Crystal, Symmetry, System, Functional, Remark, Result
Ti2Ge, I4/mmm, -, r²SCAN, -, density of states within about 0.2 eV of the Fermi level 0.943 states/eV per atom
rhombohedral nickel carbide (Ni₃C), "R-3c, No. 167", -, HSE06, -, density of states within about 0.4 eV of the Fermi level 0.358 states/eV per atom
tetragonal intermetallic RuIrCu, "P4/nmm, No. 129", "(1 0 0) facet, 10.7 Å film", r²SCAN, -, density of states within about 0.2 eV of the Fermi level 0.896 states/eV per atom
cubic magnesium ruthenium rhodium silicide MgRuRhSi, "F-43m, No. 216", "(1 1 0) facet, 6.3 Å film", HSE06, doubtful: it includes the strain energy of another functional's geometry, surface energy 2.0 J/m²
tetragonal intermetallic ZrMn₂Pd₉, "P4/mmm, No. 123", -, r²SCAN, -, density of states within about 0.4 eV of the Fermi level 0.650 states/eV per atom; spin polarisation near the Fermi level -3.99 %; largest spin moment on one atom 4.092 μB
rhombohedral intermetallic Ba₃SrPt₃, "R-3, No. 148", -, r²SCAN, -, formation energy -0.8 eV per atom
trigonal Zn₂HgSe₂Te, "P3m1, No. 156", "(11-20) facet, 8.4 Å film", r2SCAN+rVV10, -, calculated smallest direct gap 1.558 eV
GdInO3, P63cm, "Zn substituting for In, 1 in 6", PBEsol, -, lattice constant a 6.304 Å; lattice constant c 12.18 Å; mean distance from the doped site to its 5 nearest neighbours 2.038 Å; change in volume per atom -1.816 %
orthorhombic GaInPSb, "Pmm2, No. 25", "(1 0 0) facet, 6.3 Å film", r²SCAN, doubtful: the gap is so narrow that the bands may be crossed or inverted, calculated band gap 0.1 eV
Lu4ZrTi3O14, R-3m, -, OFR2, doubtful: it includes the strain energy of another functional's geometry, energy of mixing from Lu2Ti2O7 and Lu2Zr2O7 in the Fd-3m structure 0.731 meV/atom
triclinic ordered GaTe₀.₅S₂.₅, "P1, No. 1", -, r²SCAN, -, lattice constant a 6.350 Å; lattice constant b 6.398 Å
tetragonal gallium niobate (GaNbO₄), "I4₁md, No. 109", "neutral missing Ga atom (v_Ga), 36-atom cell", GW (G0W0 from r2SCAN), doubtful, calculated widest gap near the Fermi level 1.489 eV